α-cristobalite SiO2(101) slab bearing 4.9 single silanols (≡Si-OH) per square nanometer of surface, band of the bend of OH bonded to Si (mixed with the motion of the slab's own bonds; Si-O stretch of OH bonded to Si; the lower in wavenumber of 2 such; 2 modes per cell) at the reacting site before the step O-HfCl3* + N2H4 → O-HfCl2(NHNH2)* + HCl (earlier: HfCl4 binds at O-H and loses Cl as HCl), simulation cell of 1.6 nm² | rev-vdW-DF2 (remark: such values missed their lab check in r2SCAN+rVV10; less sure, as it couples to atoms that were held) | intensity-weighted harmonic frequency ΣI_iω_i/ΣI_i 847 cm⁻¹
bare Ru(0001), band of the Si-H stretch of SiH bonded to three Ru (one mode per cell) at the reacting site before the step SiH3* → SiH2* + H* (earlier: SiH4 dissociates at its bond to H), 1.0 nm² cell | rev-vdW-DF2 (remark: such values missed their lab check in r2SCAN+rVV10; other bonds also changed, which the equation doesn't show) | band position (harmonic approximation) 2140 cm⁻¹
Si(001)-2×1 without spectator adsorbates, band of the Si-H stretch of SiH bonded to three Si (one mode per cell) at the reacting site before the step Br* + H* → HBr(g) (at the two atoms of one dimer (Si-Br and Si-H)), simulation cell of 2.4 nm² | rev-vdW-DF2 | band position (harmonic approximation) 2097 cm⁻¹
HfO2 [Pca21], Sr on Hf's site next to interstitial H, charge -3, C1 symmetry, local vibrational mode: the 2nd highest of 3 | PBEsol at r2SCAN's lattice | harmonic wavenumber ν̃ 1259 cm⁻¹